Crystal  Symmetry  Theory  Shear modulus [GPa]  Elastic modulus [GPa]
Rh3PdIn4  I4/mmm, No. 139  r²SCAN+rVV10  58.6  158
Pd5InTe2  I4/mmm, No. 139  r2SCAN  24  61
Ba6Mg19Al4  Immm, No. 71  r2SCAN  24  57
AgBeAlTe3  Cm  r²SCAN+rVV10  23  60
KZr2S3  P-3m1, No. 164  r2SCAN  42  107
hexagonal FeGe  P6/mmm  r2SCAN  66  165
Au4Bi2Sb3  P6_3/mmc, No. 194  r²SCAN+D4  18  51
NaAlSe2  I4/mcm, No. 140  r2SCAN  12  32
CoSn3O7  P-1  r2SCAN  74  196
NaAc3CdO6  R-3c, No. 167  r2SCAN  47  123
LiYO2  R-3m, No. 166  r2SCAN  38  100
Sm2MnInO6  P2_1/c, No. 14  r²SCAN+U  66  172
CoZn3Ga  R-3m, No. 166  r2SCAN  62  154
BiMg2ScO6  R3, No. 146  PBEsol  70  180
MnFe2Ge2  Pmma  r2SCAN  71  175
alpha-PtO2  P-3m1, No. 164  r²SCAN+rVV10  66  162
Ru2Al2Ge  I4/mmm, No. 139  r2SCAN  72  192
BiMgTaO6  P4_2nm, No. 102  r²SCAN+rVV10  82  212
LiInN  P-3m1, No. 164  r2SCAN  61  150
Mn3ZnC  Pm-3m  r2SCAN  92  221
BaAl2C2  I4/mcm, No. 140  r2SCAN  28  74
GaSiTe  R-3m, No. 166  r²SCAN+rVV10  25  60
NiPt  Pm, No. 6  r2SCAN  86  228
Tl3Ta3O10  I4_1/amd, No. 141  r2SCAN  86  217
Na8GdGa6Ge5O24(CH4)(BH4)  P2, No. 3  r2SCAN  16  41
Ca11AgCo8Ge12O48  C2, No. 5  r²SCAN+U  67  172
L12 Pt3In  Pm-3m, No. 221  r2SCAN  68  185
BaLaY2Pt4  Pmmn, No. 59  r2SCAN  25  68
ZrSiO  Cmcm, No. 63  r2SCAN  38  105
CsPt2Sn  P63/mmc  r2SCAN  16  44
SrPt2O5  P4_2/mnm, No. 136  r2SCAN  69  180
Zr4In2GaN2  P3m1, No. 156  r2SCAN  71  180